DFT results

| Compound | Symmetry | System | Theory | Remark | Highest zone-center phonon frequency [cm⁻¹] |
|---|---|---|---|---|---|
| V5Ga | Cmmm | on the lattice of V5Si | PET-OMat-S (machine-learned potential) | without LO-TO splitting | 347 |